Simulation summary

1. Mg2LaNi9 [R-3m], V_Ni^{0} center (site 1 of 3), supercell of 36 atoms: DFT (PBEsol) density of states within about 0.4 eV of the Fermi level 1.110 states/eV per atom, spin polarisation near the Fermi level -16.20 %, net spin moment of the cell 4.532 μB, largest spin moment on one atom 0.245 μB